DFT results

r2SCAN+rVV10//rev-vdW-DF2 run on bond scission HCOOH(a) → HCOO(a) + H(a) on Mo(110) with an ethylbenzene adlayer of 1.7 molecules/nm², 1.75 nm² cell, PhEt: ethylbenzene (remark: the same calculation in rev-vdW-DF2 missed its lab check on clean surfaces' barriers; the search may have missed a lower arrangement of the layer; any barrier to entering the layer is left out) finished: Ea,app (from the gas-phase reactant) = -1.40 eV
optB88-vdW//rev-vdW-DF2 run on reaction Ru(tmm)(CO)3* → Ru(CH2C(CH)CH2)(CO)3* + H* on Ru(0001) precovered with 7.5 H per nm², 1.59 nm² cell, tmm: trimethylenemethane (remark: the same calculation in rev-vdW-DF2 missed its lab check on clean surfaces' barriers) finished: Ea,app (from the gas-phase reactant) = -2.59 eV, ΔETS relative to the clean surface (gas-phase reference for both) = 0.14 eV